Computed values

- Pd8Te2Se (space group C2/m): r2SCAN meta-GGA reflectance at 450 nm 50 %, reflectance at 550 nm 52 %, reflectance at 633 nm 53 %, reflectance at 650 nm 53 %
- Rh5TiCa2Si2 (space group P4/mbm): r2SCAN meta-GGA reflectance at 450 nm 45 %, reflectance at 550 nm 46 %, reflectance at 633 nm 48 %, reflectance at 650 nm 49 %